Task: estimate the r2SCAN+rVV10 result for C27H20Br2O3 (P1).
Answer: E(VB) − E(VB−1) 0.03 eV